Formula; Space group; Method; Modulus of rigidity (G) [GPa]; Young's modulus E [GPa]
RbLi5As2; R-3m, #166; r²SCAN; 21.8; 52